Calculated properties

We ran r²SCAN with spin–orbit coupling on La7Ir3 (P63mc) (r2SCAN structure) and found that its (ρ₀λ)_a, constant mean free path is 45.0 ×10⁻¹⁶ Ω m², its ρ₀λ product along c (constant mean free path approximation) is 22.2 ×10⁻¹⁶ Ω m² and its resistivity-mean free path product ρλ in the constant-λ approximation (from the orientationally averaged conductivity) is 33.6 ×10⁻¹⁶ Ω m².
We ran DFT-r2SCAN on La2C3 (I-43d) (r2SCAN structure) and found that its ρ₀λ product (constant mean free path approximation) is 45.6 ×10⁻¹⁶ Ω m².
When CaAuIn (Pnma) (r2SCAN structure, axes b < a < c) is calculated with DFT-HSE06, the (ρ₀λ)_a, constant mean free path is 32.1 ×10⁻¹⁶ Ω m², the resistivity–mean free path product for transport along b, constant-λ approximation is 17.5 ×10⁻¹⁶ Ω m², the ρ₀λ product along c (constant mean free path approximation) is 19.8 ×10⁻¹⁶ Ω m² and the resistivity-mean free path product ρλ in the constant-λ approximation (from the orientationally averaged conductivity) is 21.6 ×10⁻¹⁶ Ω m².
When Ga (gallium) (Cmce) (r2SCAN structure, axes a < c < b) is calculated with DFT-PBEsol, the (ρ₀λ)_a, constant mean free path is 9.00 ×10⁻¹⁶ Ω m², the resistivity–mean free path product for transport along b, constant-λ approximation is 47.9 ×10⁻¹⁶ Ω m², the ρ₀λ product along c (constant mean free path approximation) is 23.1 ×10⁻¹⁶ Ω m² and the resistivity-mean free path product ρλ in the constant-λ approximation (from the orientationally averaged conductivity) is 17.1 ×10⁻¹⁶ Ω m².
When MnP-type RhSb (r2SCAN structure, axes b < a < c) is calculated with r²SCAN with spin–orbit coupling, the (ρ₀λ)_a, constant mean free path is 22.3 ×10⁻¹⁶ Ω m², the resistivity–mean free path product for transport along b, constant-λ approximation is 20.7 ×10⁻¹⁶ Ω m², the ρ₀λ product along c (constant mean free path approximation) is 21.7 ×10⁻¹⁶ Ω m² and the resistivity-mean free path product ρλ in the constant-λ approximation (from the orientationally averaged conductivity) is 21.5 ×10⁻¹⁶ Ω m².
We ran DFT-HSE06 on MgOs3B4 (Cmcm) (r2SCAN structure, axes a < c < b) and found that its (ρ₀λ)_a, constant mean free path is 16.9 ×10⁻¹⁶ Ω m², its resistivity–mean free path product for transport along b, constant-λ approximation is 69.2 ×10⁻¹⁶ Ω m², its ρ₀λ product along c (constant mean free path approximation) is 10.6 ×10⁻¹⁶ Ω m² and its resistivity-mean free path product ρλ in the constant-λ approximation (from the orientationally averaged conductivity) is 17.8 ×10⁻¹⁶ Ω m².
We ran LAK on Li2IrIn (F-43m) (r2SCAN structure) and found that its ρ₀λ product (constant mean free path approximation) is 11.5 ×10⁻¹⁶ Ω m².
When hexagonal Laves phase MoBe2 (r2SCAN structure) is calculated with LAK, the (ρ₀λ)_a, constant mean free path is 19.3 ×10⁻¹⁶ Ω m², the ρ₀λ product along c (constant mean free path approximation) is 12.0 ×10⁻¹⁶ Ω m² and the resistivity-mean free path product ρλ in the constant-λ approximation (from the orientationally averaged conductivity) is 16.0 ×10⁻¹⁶ Ω m².
When Zr3O (R-3c) (r2SCAN structure) is calculated with DFT-HSE06, the (ρ₀λ)_a, constant mean free path is 59.0 ×10⁻¹⁶ Ω m², the ρ₀λ product along c (constant mean free path approximation) is 21.3 ×10⁻¹⁶ Ω m² and the resistivity-mean free path product ρλ in the constant-λ approximation (from the orientationally averaged conductivity) is 37.1 ×10⁻¹⁶ Ω m².
We ran RPBE on MoIr3 (P63/mmc) (remark: not checked against measurements) and found that its (ρ₀λ)_a, constant mean free path is 9.75 ×10⁻¹⁶ Ω m², its ρ₀λ product along c (constant mean free path approximation) is 8.63 ×10⁻¹⁶ Ω m² and its ρλ averaged over directions at constant λ is 9.35 ×10⁻¹⁶ Ω m².
We ran DFT-PBEsol on CaPdCd (Pnma) (r2SCAN structure, axes b < a < c) and found that its (ρ₀λ)_a, constant mean free path is 16.9 ×10⁻¹⁶ Ω m², its resistivity–mean free path product for transport along b, constant-λ approximation is 14.3 ×10⁻¹⁶ Ω m², its ρ₀λ product along c (constant mean free path approximation) is 15.8 ×10⁻¹⁶ Ω m² and its resistivity-mean free path product ρλ in the constant-λ approximation (from the orientationally averaged conductivity) is 15.6 ×10⁻¹⁶ Ω m².
We ran r²SCAN with spin–orbit coupling on D024 ZrPt3 (r2SCAN structure) and found that its (ρ₀λ)_a, constant mean free path is 96.8 ×10⁻¹⁶ Ω m², its ρ₀λ product along c (constant mean free path approximation) is 43.6 ×10⁻¹⁶ Ω m² and its resistivity-mean free path product ρλ in the constant-λ approximation (from the orientationally averaged conductivity) is 68.8 ×10⁻¹⁶ Ω m².
When Ba2Bi (I4/mmm) (r2SCAN structure) is calculated with DFT-PBEsol (remark: without dispersion, so weakly bound layers or chains may lie too far apart), the (ρ₀λ)_a, constant mean free path is 38.1 ×10⁻¹⁶ Ω m², the ρ₀λ product along c (constant mean free path approximation) is 210 ×10⁻¹⁶ Ω m² and the resistivity-mean free path product ρλ in the constant-λ approximation (from the orientationally averaged conductivity) is 52.3 ×10⁻¹⁶ Ω m².
We ran DFT-HSE06 on YRu2P2 (I4/mmm) (r2SCAN structure) and found that its (ρ₀λ)_a, constant mean free path is 21.9 ×10⁻¹⁶ Ω m², its ρ₀λ product along c (constant mean free path approximation) is 11.9 ×10⁻¹⁶ Ω m² and its resistivity-mean free path product ρλ in the constant-λ approximation (from the orientationally averaged conductivity) is 17.1 ×10⁻¹⁶ Ω m².
We ran LAK on Li13Sn5 (P-3m1) (r2SCAN structure) and found that its (ρ₀λ)_a, constant mean free path is 21.0 ×10⁻¹⁶ Ω m², its ρ₀λ product along c (constant mean free path approximation) is 44.0 ×10⁻¹⁶ Ω m² and its resistivity-mean free path product ρλ in the constant-λ approximation (from the orientationally averaged conductivity) is 25.4 ×10⁻¹⁶ Ω m².
We ran DFT-r2SCAN on Sr5Sn3 (I4/mcm) (r2SCAN structure) (remark: the structure isn't fully relaxed; its Fermi surface is small, so slight doping could change this greatly) and found that its (ρ₀λ)_a, constant mean free path is 306 ×10⁻¹⁶ Ω m², its ρ₀λ product along c (constant mean free path approximation) is 541 ×10⁻¹⁶ Ω m² and its resistivity-mean free path product ρλ in the constant-λ approximation (from the orientationally averaged conductivity) is 358 ×10⁻¹⁶ Ω m².
When L12 TiIr3 (Pm-3m) (r2SCAN structure) is calculated with LAK, the ρ₀λ product (constant mean free path approximation) is 8.42 ×10⁻¹⁶ Ω m².
When LuAu3Al7 (R-3c) (r2SCAN structure) is calculated with LAK, the (ρ₀λ)_a, constant mean free path is 22.4 ×10⁻¹⁶ Ω m², the ρ₀λ product along c (constant mean free path approximation) is 49.6 ×10⁻¹⁶ Ω m² and the resistivity-mean free path product ρλ in the constant-λ approximation (from the orientationally averaged conductivity) is 27.4 ×10⁻¹⁶ Ω m².
When LaRuSi (P4/nmm) (r2SCAN structure) is calculated with DFT-HSE06, the (ρ₀λ)_a, constant mean free path is 18.2 ×10⁻¹⁶ Ω m², the ρ₀λ product along c (constant mean free path approximation) is 12.4 ×10⁻¹⁶ Ω m² and the resistivity-mean free path product ρλ in the constant-λ approximation (from the orientationally averaged conductivity) is 15.8 ×10⁻¹⁶ Ω m².
We ran RPBE on B19 MoIr (remark: not checked against measurements) and found that its (ρ₀λ)_a, constant mean free path is 6.47 ×10⁻¹⁶ Ω m², its resistivity–mean free path product for transport along b, constant-λ approximation is 6.28 ×10⁻¹⁶ Ω m², its ρ₀λ product along c (constant mean free path approximation) is 8.55 ×10⁻¹⁶ Ω m² and its ρλ averaged over directions at constant λ is 6.96 ×10⁻¹⁶ Ω m².
We ran LAK on HfNi4As2 (P42/mnm) (r2SCAN structure) and found that its (ρ₀λ)_a, constant mean free path is 14.1 ×10⁻¹⁶ Ω m², its ρ₀λ product along c (constant mean free path approximation) is 9.45 ×10⁻¹⁶ Ω m² and its resistivity-mean free path product ρλ in the constant-λ approximation (from the orientationally averaged conductivity) is 12.1 ×10⁻¹⁶ Ω m².
We ran DFT-r2SCAN on Zr5Sn3Si (P63/mcm) (r2SCAN structure) and found that its (ρ₀λ)_a, constant mean free path is 34.1 ×10⁻¹⁶ Ω m², its ρ₀λ product along c (constant mean free path approximation) is 14.4 ×10⁻¹⁶ Ω m² and its resistivity-mean free path product ρλ in the constant-λ approximation (from the orientationally averaged conductivity) is 23.4 ×10⁻¹⁶ Ω m².
When Au3Cd5 (I4/mcm) (r2SCAN structure) is calculated with r²SCAN with spin–orbit coupling, the (ρ₀λ)_a, constant mean free path is 24.7 ×10⁻¹⁶ Ω m², the ρ₀λ product along c (constant mean free path approximation) is 21.5 ×10⁻¹⁶ Ω m² and the resistivity-mean free path product ρλ in the constant-λ approximation (from the orientationally averaged conductivity) is 23.5 ×10⁻¹⁶ Ω m².
We ran DFT-HSE06 on YNiGe2 (Cmcm) (r2SCAN structure, axes a < c < b) and found that its (ρ₀λ)_a, constant mean free path is 13.4 ×10⁻¹⁶ Ω m², its resistivity–mean free path product for transport along b, constant-λ approximation is 21.6 ×10⁻¹⁶ Ω m², its ρ₀λ product along c (constant mean free path approximation) is 12.4 ×10⁻¹⁶ Ω m² and its resistivity-mean free path product ρλ in the constant-λ approximation (from the orientationally averaged conductivity) is 14.8 ×10⁻¹⁶ Ω m².
We ran DFT-PBEsol on rock-salt scandium antimonide (r2SCAN structure) (remark: without dispersion, so weakly bound layers or chains may lie too far apart) and found that its ρ₀λ product (constant mean free path approximation) is 39.8 ×10⁻¹⁶ Ω m².
We ran r²SCAN with spin–orbit coupling on Y4Rh9Si5 (R-3m) (r2SCAN structure) and found that its (ρ₀λ)_a, constant mean free path is 31.6 ×10⁻¹⁶ Ω m², its ρ₀λ product along c (constant mean free path approximation) is 12.0 ×10⁻¹⁶ Ω m² and its resistivity-mean free path product ρλ in the constant-λ approximation (from the orientationally averaged conductivity) is 20.4 ×10⁻¹⁶ Ω m².
When PdAl (P213) is calculated with r²SCAN with spin–orbit coupling (remark: not checked against measurements), the ρ₀λ product (constant mean free path approximation) is 18.7 ×10⁻¹⁶ Ω m².
When NbIr (Pmma) (r2SCAN structure, axes b < c < a) is calculated with DFT-HSE06, the (ρ₀λ)_a, constant mean free path is 11.3 ×10⁻¹⁶ Ω m², the resistivity–mean free path product for transport along b, constant-λ approximation is 6.68 ×10⁻¹⁶ Ω m², the ρ₀λ product along c (constant mean free path approximation) is 9.03 ×10⁻¹⁶ Ω m² and the resistivity-mean free path product ρλ in the constant-λ approximation (from the orientationally averaged conductivity) is 8.60 ×10⁻¹⁶ Ω m².
We ran DFT-r2SCAN on K2Ni12As7 (P-6) (r2SCAN structure) and found that its (ρ₀λ)_a, constant mean free path is 41.1 ×10⁻¹⁶ Ω m², its ρ₀λ product along c (constant mean free path approximation) is 10.4 ×10⁻¹⁶ Ω m² and its resistivity-mean free path product ρλ in the constant-λ approximation (from the orientationally averaged conductivity) is 20.7 ×10⁻¹⁶ Ω m².
We ran r²SCAN with spin–orbit coupling on Ca3Au4 (R-3) (r2SCAN structure) and found that its (ρ₀λ)_a, constant mean free path is 29.2 ×10⁻¹⁶ Ω m², its ρ₀λ product along c (constant mean free path approximation) is 22.8 ×10⁻¹⁶ Ω m² and its resistivity-mean free path product ρλ in the constant-λ approximation (from the orientationally averaged conductivity) is 26.7 ×10⁻¹⁶ Ω m².
We ran DFT-PBEsol on RhPb2 (I4/mcm) (r2SCAN structure) and found that its (ρ₀λ)_a, constant mean free path is 13.8 ×10⁻¹⁶ Ω m², its ρ₀λ product along c (constant mean free path approximation) is 19.4 ×10⁻¹⁶ Ω m² and its resistivity-mean free path product ρλ in the constant-λ approximation (from the orientationally averaged conductivity) is 15.2 ×10⁻¹⁶ Ω m².
We ran DFT-PBEsol on L12 LiAu3 (r2SCAN structure) and found that its ρ₀λ product (constant mean free path approximation) is 12.8 ×10⁻¹⁶ Ω m².